First-principles data

Task: estimate the HSE06 hybrid DFT result for Ba3Cu2Sn2Se8 [Fdd2].
Answer: theoretical direct band gap 2.15 eV, calculated density 5.30 g/cm³ and decomposition energy (negative if stable) 12 meV per atom